{"formula": "HgTe", "sg": "F-43m", "case": "-2.4% biaxial strain in the (001) plane", "xc": "r²SCAN", "density [g/cm3]": 7.784, "average nearest-neighbor distance [Å]": 2.835, "distance from tellurium to the closest atom in its first coordination shell [Å]": 2.835, "maximum first-shell bond length around tellurium [Å]": 2.835, "out-of-plane strain normal to (001) [%]": 3.272, "experimental value": "unstrained HgTe (F-43m): density 8.079 g/cm³ (single crystal, 290 K)"}
{"formula": "LiCaZrAu", "sg": "F-43m", "xc": "r²SCAN", "density [g/cm3]": 6.519, "average nearest-neighbor distance [Å]": 3.027, "cell length a [Å]": 6.990, "average of the 8 shortest interatomic distances from the Ca site [Å]": 3.027}
{"formula": "Cs4BiAsSb4", "sg": "Fmm2", "xc": "r²SCAN", "density [g/cm3]": 4.417, "average nearest-neighbor distance [Å]": 3.203, "cell length a [Å]": 10.12, "lattice parameter b [Å]": 11.40, "c-axis lattice parameter [Å]": 16.98, "mean distance between the Cs site and its first-shell neighbors [Å]": 4.057}
{"formula": "ordered Mo0.5W1.5IrNi", "sg": "Fmm2", "xc": "r²SCAN", "density [g/cm3]": 17.00, "average nearest-neighbor distance [Å]": 2.636, "cell length a [Å]": 5.432, "lattice parameter b [Å]": 7.754, "c-axis lattice parameter [Å]": 10.66, "average distance between Mo and its 12 nearest neighbours [Å]": 2.706}
{"formula": "ordered Ba0.8Ca0.2Se", "sg": "I4/mmm", "xc": "r²SCAN", "density [g/cm3]": 4.688, "average nearest-neighbor distance [Å]": 3.166, "cell length a [Å]": 4.631, "c-axis lattice parameter [Å]": 32.50, "average of the 6 shortest interatomic distances from the Se site [Å]": 3.267}
{"formula": "Ga4Se3S", "sg": "Cm", "xc": "r2SCAN+D3(BJ)", "density [g/cm3]": 4.782, "average nearest-neighbor distance [Å]": 2.406, "cell length a [Å]": 16.09, "lattice parameter b [Å]": 3.712, "c-axis lattice parameter [Å]": 6.425, "conventional unit cell angle β [deg]": 97.58}
{"formula": "Au2ZnIn2Se4S", "sg": "Cm", "xc": "GGA-PBEsol", "density [g/cm3]": 6.810, "average nearest-neighbor distance [Å]": 2.466, "cell length a [Å]": 21.40, "lattice parameter b [Å]": 4.184, "c-axis lattice parameter [Å]": 5.858, "conventional unit cell angle β [deg]": 105.4}
{"formula": "SrAg2S2", "sg": "I4/mmm", "xc": "HSE", "density [g/cm3]": 5.671, "average nearest-neighbor distance [Å]": 2.795, "cell length a [Å]": 3.979, "c-axis lattice parameter [Å]": 13.59, "average of the 4 shortest interatomic distances from the S site [Å]": 2.686}
{"formula": "Ge5Se4Te", "sg": "I4/mmm", "xc": "r²SCAN", "density [g/cm3]": 5.783, "average nearest-neighbor distance [Å]": 2.775, "cell length a [Å]": 4.033, "c-axis lattice parameter [Å]": 28.48, "average of the 6 shortest interatomic distances from the Ge site [Å]": 2.851}
{"formula": "KScZr2O6", "sg": "Imm2", "xc": "HSE", "density [g/cm3]": 4.673, "average nearest-neighbor distance [Å]": 2.092, "cell length a [Å]": 5.880, "lattice parameter b [Å]": 7.895, "c-axis lattice parameter [Å]": 5.550, "average of the 6 shortest interatomic distances from the Zr site [Å]": 2.109}
{"formula": "GaSeF", "sg": "P21/m", "xc": "r2SCAN+D3(BJ)", "density [g/cm3]": 4.460, "lattice parameter b [Å]": 3.786}
{"formula": "Ag10CoNi", "sg": "I4/mmm", "xc": "r²SCAN", "density [g/cm3]": 10.19, "average nearest-neighbor distance [Å]": 2.778, "cell length a [Å]": 4.063, "c-axis lattice parameter [Å]": 23.63, "average of the 12 shortest interatomic distances from the Ag site [Å]": 2.865}
{"formula": "NbVB8", "sg": "C2/m", "xc": "r²SCAN", "density [g/cm3]": 4.497, "average nearest-neighbor distance [Å]": 1.882, "cell length a [Å]": 5.816, "lattice parameter b [Å]": 5.736, "c-axis lattice parameter [Å]": 5.811, "conventional unit cell angle β [deg]": 118.7}
{"formula": "antifluorite Li2Te", "case": "-1% biaxial strain in the (001) plane", "xc": "r²SCAN", "density [g/cm3]": 3.449, "average nearest-neighbor distance [Å]": 2.807, "distance from lithium to the closest atom in its first coordination shell [Å]": 2.807, "maximum first-shell bond length around lithium [Å]": 2.807, "out-of-plane strain normal to (001) [%]": 0.645, "experimental value": "unstrained Li2Te (fluorite, Fm-3m): density 3.39 g/cm³ (X-ray)"}
{"formula": "Mg3Zr2TiPd6", "sg": "Immm", "xc": "r²SCAN", "density [g/cm3]": 7.781, "average nearest-neighbor distance [Å]": 2.743, "cell length a [Å]": 4.557, "lattice parameter b [Å]": 6.452, "c-axis lattice parameter [Å]": 13.67, "average distance between Zr and its 8 nearest neighbours [Å]": 2.830}
{"formula": "Ba2GeI6", "sg": "R-3m", "xc": "r2SCAN+D3(BJ)", "density [g/cm3]": 4.415, "average nearest-neighbor distance [Å]": 3.320, "cell length a [Å]": 4.779, "average of the 6 shortest interatomic distances from the Ba site [Å]": 3.406}